Formula & Space group & Theory & Remark & Result \\
\hline
RbGaUBr6 & P-31c & r2SCAN+U & - & E$_{f}$ -1.49 eV/atom \\
La$_{2}$NiAu$_{3}$Al$_{4}$ & P$\bar{4}$m2 & r²SCAN & - & real dielectric function ε$_{1}$(633 nm) -2.6; imaginary permittivity ε″ at 633 nm 13 \\
CaRh$_{2}$Ga$_{5}$ & Immm & r²SCAN & - & CIELAB lightness L* 82; CIELAB a* -2; CIELAB b* 3; CIELAB chroma C* 4 \\
AgCrZrS$_{4}$ & Imma & r²SCAN & - & C11 114 GPa; C12 51.7 GPa; C13 63.4 GPa; C22 143 GPa; C23 67.8 GPa; C33 96.3 GPa \\
FeNbSe$_{3}$ & P2$_{1}$/m & HSE & - & calculated band gap 0.00 eV \\
Nd$_{2}$AlVO$_{6}$ & P2$_{1}$/c & r2SCAN+U shifted to the HSE06 gap & 4f levels left out & energy at which direct absorption first reaches 1 per micrometre 3.24 eV; calculated onset energy in excess of the band gap E$_{g}$ 0.29 eV; energy at which direct absorption first reaches 10 per micrometre 5.33 eV; α at 589 nm (direct transitions only) 0.00 per μm; ideal solar cell efficiency for a 0.5 μm thick absorber with direct absorption only 1.5 % \\
La$_{3}$Ni$_{4}$P$_{4}$O$_{2}$ & I4/mmm & r²SCAN & - & V$_{zz}$ at the Ni nucleus -1.19 ×10²¹ V/m²; Ni-site field-gradient asymmetry parameter 0.61; magnitude of C$_{Q}$(Ni) 4.67 MHz; highest Ni NQR frequency 2.48 MHz; V$_{zz}$ at the O nucleus 1.37 ×10²¹ V/m²; O-site field-gradient asymmetry parameter 0.00 \\
Y$_{3}$IrIn$_{3}$Ge$_{2}$ & P$\bar{6}$2m & r²SCAN & - & C11 158 GPa; C12 53.6 GPa; C13 59.9 GPa; C33 169 GPa; C44 74.1 GPa \\
La$_{3}$Pt$_{3}$Bi$_{4}$ & I$\bar{4}$3d & r2SCAN+rVV10 & - & occupation n_5d per La atom 2.2; occupied La 5d band center relative to the Fermi level -2.29 eV; occupation n_4f per La atom 0.2; occupied La 4f band center relative to the Fermi level -1.79 eV; occupation n_5d per Pt atom 9.0; occupied Pt 5d band center relative to the Fermi level -3.09 eV \\
SrZnIn$_{3}$ & I4mm & r²SCAN & - & spectral width of the hyperbolic regime 0.17 eV; mean ε2 over 800–2500 nm (interband only, no Drude term) 24 \\
Hg$_{2}$NbCl$_{5}$ & I4mm & r2SCAN+rVV10 & - & D(E$_{F}$) with spin-orbit interaction 0.24 per eV per atom \\
Ru$_{2}$FeSi & P4/mmm & r²SCAN & - & g(E$_{F}$) 0.35 per eV per atom \\
La$_{3}$B$_{2}$N$_{4}$ & Immm & r²SCAN & - & spectral width of the hyperbolic regime 0.07 eV; mean ε2 over 800–2500 nm (interband only, no Drude term) 4.8 \\
Ni$_{4}$RuZn$_{5}$ & Pmmm & r²SCAN & - & logarithmic volume derivative of the magnetic moment 1.69; bulk modulus under hydrostatic loading 174 GPa \\
SrCdZnO$_{3}$ & P2$_{1}$/m & r²SCAN & - & average electron effective mass 0.29 m_e \\
BaCu$_{2}$CoSe$_{4}$ & Ama2 & HSE & - & calculated band gap 0.00 eV \\